Crystal, Symmetry, Method, Formation energy [eV per atom]
Al4As3Sb, Cm, LAK, -0.5